Calculated properties

Mn2TiSi in Fm-3m; r²SCAN; shear modulus: 105 GPa; Young's modulus: 272 GPa
Ti₂V₂Au₆N₃ in R3̄m, rhombohedral, (0001)-oriented surface; r²SCAN; work function: 5.12 eV
CdIn₃₀TcSe₄₀S₈ in P1, triclinic; r²SCAN+rVV10; volume: 25.0 Å³ per atom
MgZnSe₄ in P2₁/c, monoclinic, (010)-oriented surface; r²SCAN; ionization energy: 5.41 eV